DFT results

[r²SCAN] platinum dialuminide (PtAl₂) (Fm-3m, #225), CaF2-type lattice, uniaxial strain perpendicular to (111), no lateral (Poisson) relaxation: Pt-Al bond length (most elongated bond of this type) under a tensile strain of 0% = 2.554 Å, Pt-Al bond length (most elongated bond of this type) under a tensile strain of 1.2% = 2.573 Å, Pt-Al bond length (most elongated bond of this type) under a tensile strain of 3% = 2.602 Å, Pt-Al bond length (most elongated bond of this type) under a tensile strain of 6% = 2.655 Å, Pt-Al bond length (most elongated bond of this type) under a tensile strain of 9% = 2.714 Å, Pt-Al bond length (most elongated bond of this type) under a tensile strain of 12% = 2.777 Å